Simulation summary

CuAuO2 in No. 194 by r2SCAN -> formation energy from the elements -0.5 eV/atom